- substitutional Ga on an Al site near the amorphous Al<sub>2</sub>O<sub>3</sub>/amorphous InGaZn<sub>4</sub>O<sub>7</sub> interface, 5-coordinated site (all O) in amorphous Al<sub>2</sub>O<sub>3</sub>, 1.0 Å away from interface 2: TASK (remark: one site in one model; shallow levels aren't counted) thermodynamically stable charge state for all Fermi levels in the gap of amorphous InGaZn<sub>4</sub>O<sub>7</sub> 0.00 e
- substitutional Nb on an Hf site near the amorphous HfO<sub>2</sub>/amorphous InGaZn<sub>4</sub>O<sub>7</sub> interface, 5-coordinated site (all O) in amorphous HfO<sub>2</sub>, 0.8 Å away from interface 1: TASK (remark: one site in one model; shallow levels aren't counted; includes a wider rearrangement of the stack) thermodynamically stable charge state for all Fermi levels in the gap of amorphous InGaZn<sub>4</sub>O<sub>7</sub> 1 e